Calculated properties

1. thermal IrCp(C4H6) + O₂ + H₂ three-pulse ALD cycle depositing Ir on Ir(100), doses: 10 Pa for 2 s then 100 Pa for 10 s then 100 Pa for 10 s, with 5 s purges: a mean-field microkinetic model on rev-vdW-DF2 (worse than guessing on published processes) (remark: this model missed its lab check; the model has no sink for the precursor's carbon, so any that stays limits growth; the precursor may go on decomposing, so the real window may end far lower; the film may be impure) T_min of the ALD window (scan range 50–400 °C) 50 °C